{"formula": "rutile TiO2", "case": "(101) film strained 25% of the way to the lattice of WO2, space group P1, the ideal rutile cell's axes", "xc": "PBEsol on r2SCAN+rVV10 geometries", "remark": "not checked against measurements; its symmetry isn't settled", "average BEC of Ti along a [e]": 6.01, "mean Born charge of titanium in the b direction [e]": 6.14, "mean titanium Born dynamical charge along c [e]": 7.64, "average BEC of O along a [e]": -3.00, "mean Born charge of oxygen in the b direction [e]": -3.07, "mean oxygen Born dynamical charge along c [e]": -3.82}
{"formula": "perovskite SrTiO3 with 3 Sr replaced by Ba in a supercell of 4 formula units", "case": "lowest arrangement found, (001) film at +2% biaxial strain, space group Pmm2, pseudocubic axes a ≤ b", "xc": "PBEsol on r2SCAN+rVV10 geometries", "remark": "not checked against measurements; for one orientation of the dopants", "average BEC of Ti along a [e]": 5.66, "mean Born charge of titanium in the b direction [e]": 5.66, "mean titanium Born dynamical charge along c [e]": 6.88, "average BEC of O along a [e]": -2.81, "mean Born charge of oxygen in the b direction [e]": -2.81, "mean oxygen Born dynamical charge along c [e]": -3.19}